Calculated properties

Crystal, Case, Functional, Remark, Arrhenius activation energy of the reaction from the adsorbed state (250 °C) [eV], Log10 of the rate constant of the reaction from the adsorbed state in s⁻¹ (250 °C), Log10 of the reaction probability per collision (250 °C)
amorphous HfO2 with 6.7 OH per nm², "reaction O-H* + SiMe2(C2H4CF3)(NMe2) → O-SiMe2(C2H4CF3)* + HNMe2 (SiMe2(C2H4CF3)(NMe2) = (dimethylamino)dimethyl(3,3,3-trifluoropropyl)silane), 1.19 nm² cell, gas at 10 Pa", transition-state theory on HSE06-D3(BJ)//r²SCAN+rVV10, r2SCAN+rVV10 missed its lab check on sticking probabilities; a higher saddle may lie on the way; an upper limit; one patch of a glass that a learned potential made, 1.00, 2.5, -5.1